First-principles data

formula  symmetry  case  functional  remark  result
gas-phase abstraction Rh(acac)(cod) + H → Rh(cyclo[CH2CH2CHCHCH2CHCHCH])(acac) + H2  -  acac: acetylacetonate, cod: 1,5-cyclooctadiene  ωB97X-D3(BJ)  -  entropy change from separated reactants to the transition state on the doublet potential energy surface at 298 K and 1 bar -90.2 J/(mol K); zero-point vibrational energy contribution to the enthalpy of activation from separated reactants along the doublet path -6.9 kJ/mol
rearranged form of amorphous SiO2 with F, after replacing 2.1 O per nm² by 2 F each  -  removal of one surface atom as SiF4(g), 1.45 nm² cell  r2SCAN+rVV10  not checked against measurements; an upper bound; one patch of a glass that a learned potential made  ΔE_removal at the most favorable site found, with any ligands drawn from the surface 3.72 eV
amorphous Al2O3 with 7.2 OH per nm²  -  surface Al atom (bonded to 5 O, and to O of the adsorbate; 1.9 Å below the adsorbate-free surface's top heavy atom) beside intact adsorbed acetic acid, coverage 0.90 per nm²  PBEsol ΔSCF on r2SCAN+rVV10 geometries  one small patch, and a learned potential made the glass; the surface is metastable, as it has a lower form; its calibration, in a metal, may not carry over  Al 2p3/2 BE (vs. E_vac of the adsorbate-free surface, one-point calibration to experiment) 79.60 eV
amorphous InGaZnO_x (In/Ga/Zn molar ratio 1/3/6)  -  Zn atom (bonded to 4 O; 3.62 Å from the defect) at an O vacancy (charge +2; the missing O was bonded to 1 In and 2 Zn; nearest metals In at 2.3 Å, Zn at 2.6 Å, Zn at 2.9 Å, Zn at 2.9 Å and Zn at 3.1 Å)  r²SCAN  such values missed their lab check; a learned potential made the glass  zinc-67 quadrupolar coupling C_Q 25.5 MHz; EFG asymmetry parameter η 0.76
am-InGaZnO₄  -  Ga atom (bonded to 4 O at 1.83 to 1.90 Å), defect-free, melt-quenched sample 7  r2SCAN with semicore states  such values missed their lab check; a learned potential made the glass  ⁷¹Ga QCC (C_Q) -15.9 MHz
the gas-phase dissociation FeOBr⁺ → FeO⁺ + Br  -  -  ωB97M-V//ωB97X-D3(BJ)  not checked against measurements; the double hybrid and the other functionals disagree  D(0 K) 1.67 eV
interstitial oxygen impurity at the 61.9° asymmetrical (1 5̄ 5)/(7̄ 1̄ 1) boundary (Σ = 17) in CoSi₂ (fluorite structure)  -  site ranked 26 of 77 by stability with a machine-learned interatomic potential (1 = most stable), 0.99 solute atoms/nm²  RPBE  not checked against measurements; may depend on the cell's size  E_seg (vs. most stable site in bulk CoSi₂, negative = bound) -0.18 eV
amorphous InGaZnO_x (In/Ga/Zn molar ratio 3/1/1)  -  O atom (bonded to 2 In, 1 Ga and 1 Zn; 3.79 Å from the defect) at an O vacancy holding one H (charge +1; as H on metal; the missing O was bonded to 3 In; nearest metals In at 2.1 Å, In at 2.1 Å, In at 2.1 Å, Ga at 3.5 Å and In at 3.8 Å)  LAK on r2SCAN geometries  such values missed their lab check; a learned potential made the glass  ¹⁷O QCC (C_Q) -2.27 MHz
NH₂ adsorbate on the clean (111) surface of copper  -  not dissociated, surface concentration 1.14E14 cm-2  rev-vdW-DF2  the same calculation in r2SCAN+rVV10 missed its lab check  energy of adsorption, negative when adsorption is favorable -2.53 eV
N dopant at the O site of amorphous In-Ga-O with cation ratio In:Ga = 1:2  -  O site, d(O–Ga) = 1.90, 1.90, 1.97 Å and d(O–In) = 2.54 Å in the defect-free cell  DD-PBE0  a learned potential made the glass; not checked against measurements, and a related check on crystals missed; a single hole may be bound too weakly; one site in one model  trap depth Ec − Et (+/0) 1.49 eV; trap depth Ec − Et (0/-) 2.34 eV; trap level Et − Ev (+/0) 2.57 eV; trap level Et − Ev (0/-) 1.73 eV
NiAl (nickel monoaluminide)  Pm3̄m  chromium on the nickel site (CrNi)  RPBE  not checked against measurements  ΔEf relative to the most stable Cr site (Ni-rich limit set by E_f = 0 for a native defect) 1.08 eV; ΔEf relative to the most stable Cr site (Al-rich limit set by E_f = 0 for a native defect) 0.00 eV; relative formation energy of Cr (most stable site = 0) at chemical potentials midway between the two limits 0.17 eV
gaseous YMe3  -  name: trimethylyttrium  binary-encounter-Bethe (BEB) theory on Hartree-Fock orbitals with an ωB97M-V threshold  not checked against measurements; Hartree-Fock's electronic state may differ from DFT's  total electron-impact ionization cross section at 70 eV 15.1 Å²; total electron-impact ionization cross section at 100 eV 14.4 Å²; total electron-impact ionization cross section at 200 eV 11.1 Å²; total electron-impact ionization cross section at 500 eV 6.35 Å²; total electron-impact ionization cross section at 1000 eV 3.81 Å²
*Ru(C₂H₅) + *O → *Ru(C₂H₄) + *OH on Ru(101̄5)  -  -  rev-vdW-DF2  -  carbon-hydrogen distance in the activated complex (bond being broken) 1.42 Å; transition-state H–O distance for the bond being formed 1.29 Å; rigid-slab imaginary frequency at the first-order saddle point, given as a positive number 1490 1/cm; Q_ads^TS (Bader, net) -0.62 e; zero-point vibrational energy correction to the forward reaction barrier -0.10 eV
Hf2Si  I4/mcm  Hf vacancy  LAK + defect scattering theory  not checked against measurements  orientationally averaged specific residual resistivity (dilute limit) 100 μΩ cm per at.%
dissociation of adsorbed CH₂CHCHC into adsorbed CHCHCHC and H on W(110)  -  -  r2SCAN+rVV10//rev-vdW-DF2  the same calculation in rev-vdW-DF2 missed its lab check  barrier height from the adsorbed reactant to the transition state 0.26 eV
bare RuAl(110)  -  N atom (in C11H22HfN3; bonded to 2 C and Hf, and to Ru of the surface) of reacted HfCp(NMe2)3 (split into C11H22HfN3 (on Al and Ru) and H (on Ru)), coverage 1.00 per nm²  RPBE ΔSCF on r2SCAN+rVV10 geometries  its lab check passed, but had no case like this; other products may be lower  N 1s core-level binding energy (CLBE, Fermi-level reference, aligned to one measured peak) 398.30 eV
monoclinic gallium oxide  -  vacant Ga lattice site, Ga_oct site, q = -3, 1×10²⁰ defects cm⁻³, without phonon-electron scattering, cell with b < c < a  PBEsol (partly with r2SCAN force constants) + T-matrix and Boltzmann transport  the same calculation in r2SCAN missed its lab check on dopants that give free carriers; the defect's scattering is probably a little low; a lower structure may have been missed; this charge state may not be the stable one  lattice thermal conductivity along the a axis at 300 K 9.61 W/m·K; lattice thermal conductivity along the b axis at 300 K 15.0 W/m·K; lattice contribution to the thermal conductivity normal to both the a and b axes at 300 K 13.1 W/m·K
the gas-phase dissociative electron attachment e⁻ + ZrF2(NMe2)2 → ZrF2(NMe2)⁻ + NMe2  -  -  r2SCAN-D4//ωB97X-D3(BJ)  not checked against measurements  thermochemical threshold at 0 K 3.09 eV
Ti(OiPr)4 adsorbed on hydroxylated monoclinic HfO2(-111), with 2.3 terminal OH, 2.3 bridging OH and 2.3 H2O per nm²  -  not dissociated, surface concentration 0.57E14 cm-2  r2SCAN+rVV10  a bond of the surface opens  closest bonding distance of adsorbate Ti to surface O 2.05 Å; closest bonding distance of adsorbate O to surface Hf 2.21 Å; shortest H···O hydrogen-bond distance (surface O-H donor) 1.66 Å; largest change in d(Ti–O) from the free to the adsorbed molecule 0.207 Å; largest change in d(C–O) from the free to the adsorbed molecule 0.042 Å; largest change in d(C–H) from the free to the adsorbed molecule -0.015 Å
reaction IrCl(CO)3* + Si* → Ir(CO)3* + SiCl* on Si-terminated IrSi(011) (axes b < a < c)  -  -  harmonic transition-state theory on rev-vdW-DF2  this method missed its lab check on barriers  common logarithm of the rate constant of the forward reaction in s⁻¹ per site, at 200 °C and unit coverages 5.0; common logarithm of the rate constant of the forward reaction in s⁻¹ per site, at 300 °C and unit coverages 6.4; common logarithm of the rate constant of the forward reaction in s⁻¹ per site, at 400 °C and unit coverages 7.3; 300 °C reverse rate constant per site at unit coverages, log10(k/s⁻¹) 1.4
one N atom replacing one O atom in amorphous In-Ga-Zn oxide (In:Ga:Zn atomic ratio 2:1:2)  -  first shell of the O site before the defect is introduced: Zn at 1.98 Å, In at 2.08 and 2.09 Å  HSE06 (relaxed in HSE06)  a learned potential made the glass; not checked against measurements, and a related check on crystals missed; the RPA puts such levels lower in energy; one site in one model  trap depth Ec − Et (+/-) 0.74 eV
gaseous InH2(NMe2)  -  -  PBE0-D3(BJ)  -  R(In-H), central atom-ligand 1.713 Å; R(In-N), central atom-ligand 2.019 Å; intrinsic atomic orbital charge on the central In 0.67 e; QTAIM charge on the central In 1.22 e
Al-doped wurtzite Ga₀.₇₅Sc₀.₂₅N with Al on 33.3% of cation sites  -  σ = 0, Ga₂₀Al₁₆Sc₁₂N₄₈ SQS (one configuration), homogeneous P reversal, wurtzite → h-BN-like → inverted wurtzite  GGA-PBEsol  not checked against measurements  energy barrier for polarization reversal 180.9 meV per formula unit; energy difference between the reversed and initial states at fixed dopant positions 2.1 meV per formula unit
Ta at the coincidence interface of Mo(110) with N-terminated wurtzite AlN(000-1)  -  one solute atom per 0.84 nm², matched at 6:5 surface cells, rotated by 19.5°, AlN strained by 1.4% and -0.6%  RPBE  not checked against measurements; an idealized interface, with no sites tried inside the AlN  E_seg,min (from a bulk Mo substitutional site, negative if bound) -0.17 eV
Si₄O₅N₂ in non-crystalline form  -  one He atom, diffusion bottleneck of a single cell, in an Si6N1O5 ring, centered 2.13 Å from the closest atom of the guest-free glass, closest contact d(He–O) = 2.27 Å  transition-state theory on r2SCAN+rVV10  not checked against measurements; a learned potential made the glass; uncertain by an order of magnitude or more; a real film may be far more permeable  common logarithm of that cell's permeation coefficient in mol/(m s Pa) for a dilute gas at 25 °C -19.6; common logarithm of that cell's permeation coefficient in mol/(m s Pa) for a dilute gas at 200 °C -17.1; common logarithm of that cell's permeation coefficient in mol/(m s Pa) for a dilute gas at 400 °C -15.8; common logarithm of that cell's permeation coefficient in mol/(m s Pa) for a dilute gas at 900 °C -14.5
aqueous [Fe(OH)(H2O)5]²⁺  -  octahedral, sextet  B3LYP-D4/C-PCM with 12 explicit outer waters  -  average Fe–OH bond length 1.897 Å; d_avg(Fe–OH₂) 2.086 Å; mean number of solute–H···OH₂ hydrogen bonds to the outer waters 10.7; average hydrogen-bond number ⟨NHB⟩ (donor: outer waters, acceptor: solute) 3.7
indium zinc oxide (amorphous, 1 In per 1 Zn)  -  O atom (bonded to 2 In and 2 Zn; 3.70 Å from the defect) at interstitial H (charge +1; as a hydroxyl; nearest metals Zn at 2.4 Å, In at 2.5 Å, Zn at 2.6 Å, In at 2.7 Å and Zn at 2.7 Å)  HSE06 on r2SCAN geometries  such values missed their lab check; a learned potential made the glass; includes a lasting rearrangement of the glass  ¹⁷O QCC (C_Q) -1.68 MHz
second transition state in the aqueous cleavage of the Si-Si bond of SiH-Si at a corner of a ten-atom cage cut from silicon and capped with H, as on a (111) face (a cluster model of silicon) by water  -  3 further explicit waters, in pure water, associative path; at this point: Si-Si breaks  B3LYP-D4/C-PCM  -  Si–Si distance to the leaving group 2.669 Å; imag. freq. (abs. value) 111 1/cm
N dopant at the O site of amorphous In-Ga-O with cation ratio In:Ga = 2:1  -  avg. over sites  HSE06 (relaxed in HSE06)  a learned potential made the glass; not checked against measurements, and a related check on crystals missed; the RPA puts such levels lower in energy  trap depth Ec − Et (+/-) 0.57 eV
gas-phase ion-pair formation e⁻ + Ru(CO)2(PMe3) → Ru(CO)(PMe3)⁻ + CO⁺ + e⁻  -  -  r2SCAN-D4//ωB97X-D3(BJ)  not checked against measurements  thermochemical threshold at 0 K 15.27 eV
gaseous HfCl(NMe2)3⁻  -  doublet, anion of: chlorotris(dimethylamido)hafnium  ωB97X-D3(BJ)  the ion is at best metastable  ZPE 6.634 eV
YAl3N4  Cm  Ru on Al's site, an ordered alloy, on the 2a site with 4 N neighbours at a mean 1.95 Å  HSE  -  zero-phonon line (ZPL) for hole capture at q = 0 1.92 eV; relaxation energy E_rel (hole capture, initial charge 0) 0.73 eV; ⟨ħω⟩ (h⁺ capture, initial q = 0) 67 meV; lower limit on the Huang–Rhys factor for hole capture by a center of charge 0 11.0; classical barrier for nonradiative hole capture in charge state 0 0.48 eV; PL band maximum ħω_max for radiative capture of a VBM hole in charge state 0 1.19 eV